First-principles data

EAM (force field) predicts that ZrAuCu3Ni (R3m) has a transverse speed of sound in a polycrystal of 2.184 km/s and an elastic Debye temperature of 305.3 K.

r2SCAN meta-GGA predicts that neutral V(Sn) (site 2 of 2) in CrPd12Sn3 (P4/mmm) (32-atom cell) has a mean outward shift of the defect site's first shell of neighbours of -0.028 Å and a largest shift of a host atom of 0.093 Å.